We ran LDA on monoclinic (P21/c) ZrO2 with Ce on 6.25% of the cation sites (clamped to the polar phase's (001) plane at -1% biaxial strain, in its own lowest orientation, one quasi-random Zr30Ce2O64 cell) (remark: not checked against measurements) and found that its shortest pseudocubic lattice parameter is 4.993 angstrom, its median of the three pseudocubic lattice parameters is 5.177 angstrom and its maximum pseudocubic lattice parameter is 5.300 angstrom. When the reaction HBr(g) → HBr(surface, split or whole) on originally adsorbate-free amorphous InGaZnO₄ following an uptake of 0.9 HBr per nm² (1.16 nm² cell) is calculated with rev-vdW-DF2//r²SCAN+rVV10 (remark: not checked against measurements; one patch of a glass that a learned potential made), the ΔE_r averaged over coverage from 0 to this value is -2.48 eV.